Computed values

RuNO₂F₆ in Cmmm by rVV10 (remark: without LO-TO splitting) => highest zone-center phonon 2316 cm⁻¹
BeHgCdO₃ in Imm2 by GGA-PBEsol (remark: without LO-TO splitting) => highest zone-center phonon 677 cm⁻¹
MgTi₂Cu₃ in P4/mmm by GGA-PBEsol => density of states within about 0.2 eV of the Fermi level 0.832 states/eV per atom, spin polarisation near the Fermi level 1.15 %, shear modulus (Hill average) 42.15 GPa, Young's modulus (Hill average) 112.2 GPa, elastic constant C11 133.2 GPa, elastic constant C12 97.41 GPa
ZrSnBr₈ in P2 by r2SCAN-L (remark: doubtful) => hole mass (harmonic mean over directions) 2.585 m_e
InGaAs₂O₈ in Immm by r²SCAN => volume 10.3 Å³ per atom
InGa₃NP₂As in Pmm2 by MACE-MPA-0 (machine-learned potential) (remark: without LO-TO splitting) => highest zone-center phonon 452 cm⁻¹
Ba₂CaMgN₈ in C2 by optB88-vdW => density of states within about 0.4 eV of the Fermi level 0.526 states/eV per atom
Nb10CoRh in C2/m by GGA-PBEsol => bulk modulus 198 GPa
HgSc4As4Se in R3m by HSE => theoretical smallest direct gap 2.203 eV
Cd₃HgTl₄Cl₄ in I4̄2m, (001) biaxial strain, ε_∥ = +2.4%, ε_⊥ = 0 by GGA-PBEsol (remark: doubtful) => density of states within about 0.4 eV of the Fermi level 0.094 states/eV per atom
Sr2MgB2S6 in C2/m by r²SCAN => volume 21.2 Å³ per atom
Sc₃HfGa₂C₂ in P3m1 by mBEEF => volume 17.0 Å³ per atom
Ga₃AlAs₂Sb₂ in P3m1, -1% (112̄0) biaxial strain by PET-MAD-S 1.6 (machine-learned potential) (remark: without LO-TO splitting) => highest zone-center phonon 373 cm⁻¹
BaIr in R3̄m, at 8 GPa by HSE (remark: doubtful) => spin polarisation near the Fermi level -27.59 %
Cs₃RbNa₄Se₂Te₂ in I4mm by r²SCAN => electron effective mass 0.26 electron masses
Ca₂Zn₄Al₃Ga in C222 by GGA-PBEsol => volume 18.6 Å³ per atom